Calculated properties

Rb4SrMn3F12 (R-3m) / PBE+U / V/N 18.9 Å³/atom
Sr2Ag2AsPb (P-6m2) / PBEsol / V/N 26.6 Å³/atom